Computed values

Crystal; Case; Theory; Seebeck coefficient at 900 K (doping 1e+18 per cm³) [μV/K]; Seebeck coefficient at 900 K (doping 1e+19 per cm³) [μV/K]; Seebeck coefficient at 900 K (doping 1e+20 per cm³) [μV/K]; Seebeck coefficient at 900 K (doping 1e+21 per cm³) [μV/K]
double perovskite barium dysprosium niobate; CB electrons; HSE06; -766; -568; -370; -174